Computed values

optB88-vdW on rev-vdW-DF2 geometries gives an ordered monolayer of the phosphonic acid C4H11O3P (R-PO(OH)2 → RPO3H* + ½ H2, R = butyl) on unmodified titanium (0001) (molecules packed at 4.49 per nm², 1 to a cell) (remark: not checked against measurements; r2SCAN+rVV10's magnetism here may be an artefact; without spin, though the layer may be magnetic) a ΔE_rxn per molecule (vs uncoated surface + gas, negative if favourable) of -4.39 eV.

rev-vdW-DF2 predicts that the reaction Hf(N(CH3)2)(NH3)(Cp)* → Hf(NH3)(Cp)* + N(CH3)2* on Hf/N-terminated HfN(100) (remark: this method puts whole depositions too far uphill) has a ΔE_rxn (species adsorbed separately) of 0.52 eV.

RPBE predicts that a single Co adatom on the Cu(111) surface alloy with 25 at.% Cr in the outermost layer (remark: the same calculation in r2SCAN+rVV10 missed its lab check on metal adatoms; functionals disagree on its spin; the added element's arrangement is assumed) has an E_ads (vs. isolated atom, negative = bound) of -2.555 eV.

PBE0-D3(BJ)/SMD//B3LYP-D4 gives aqueous-phase scission of the tin–oxygen bond in Sn(OH)3-OSn(OH)3 (a molecular model for SnO2) by the OH⁻ ion (microsolvated by 6 additional H2O, c(etchant) = 1 mol/L, bond hydrolysis) (remark: this method missed its lab check; includes the metal's uptake of water; the metal may hold too few waters; forms with a further bridge, which can be much lower, were left out) a Gibbs free energy of the product complex relative to the separated reactants at 25 °C of -126.5 kJ/mol.